First-principles data

formula  space group  system  functional  remark  computed band gap [eV]  experiment
Ta2AlC  R3m, #160  -  WC  -  0.00  Ta2AlC (211 MAX phase, P63/mmc): band gap = 0 eV (a metal, no gap)
Li2TlAs  Fm-3m, #225  in the Li2TlSb lattice  r2SCANh  -  0.47  -
ZrNb4  R-3m, #166  -  OFR2  -  0.00  -
Cs3KAu2AsP  Pm, #6  -  HSE06  -  1.45  -
ZnAl4Sb4S  R3m, #160  -  HSE06  -  1.09  -
In2AlGaP3As  Cm, #8  -  TASK  -  1.92  -
Fe4Sn3  I4/mmm  -  MS-PBEl  -  0.00  -
K2AuH5  I4mm  -  HSE06  -  2.51  -
AlInTeS5  P1  on the lattice of InGaTeS5  PBEsol  -  1.72  -
CaPbO2S  P4mm  on the lattice of CaSnO2S  LAK  -  0.55  -
TiMo2  Cmcm  -  HSE06  -  0.00  -
HfNbCr4  F-43m  +3% biaxial strain in the (110) plane, other dimensions held  PBEsol  -  0.00  -
Sr2ZnSi  Amm2, #38  -  WC  -  0.00  -
MgK2ZnH4F2  I4/mmm, #139  -  PBEsol  -  0.74  -
Ba2LiAuO4  P4/mmm, #123  -  HSE06  -  2.49  -
BeZn3Te4  I-42m, #121  (001) biaxial strain, ε = -2%  DSH  -  2.92  -
Na3H2F  Immm, #71  -  r2SCAN+SOC  -  4.33  -
monoclinic zirconium molybdate  C2/c, #15  -0.8% [010] uniaxial strain  PBEsol  -  2.94  -
NbAgCo3Ni  R3m, #160  (0001) biaxial strain, ε = +1.5%  HSE06  -  0.00  -
LiIn2SbTe2  I-4m2  -  rev-vdW-DF2  -  0.21  -
AgPbTeF  P4/nmm, #129  -  mBJ  -  1.59  -
MgTiCuZn  F-43m, #216  under 20 GPa  HSE06  -  0.00  -
AuAs  P21/m  on the lattice of AuSb  PBEsol  -  0.00  -
Ba2AuP  R3m, #160  -  WC  -  0.75  -
Sc2GeSe  R-3m, #166  strained +3.38% in shear between [0001] and [1-100]  HISS  -  0.00  -
Hf2Ta3Pt  R-3m, #166  in the Hf2V3Pt lattice  HSE06  -  0.00  -
Co2AlSi  Fm-3m  +1.6% biaxial strain in the (110) plane  LDA  -  0.00  -
SrCuZnGa  R3m  -  HSE06  -  0.00  -
RbMgSbCl6  P312, #149  -  MS-B86bl  -  3.63  -
Be2HgZnS4  P3m1  -  PBEsol+D3(BJ)  -  0.98  -
Ti2Pb  Cmcm, #63  -  HSE06  doubtful: it relaxed to a cell whose proportions differ from the given one's by over 8%  0.00  -
alpha-oxygen  C2/m, #12  -  r2SCAN+D3(BJ)+SOC  -  2.51  -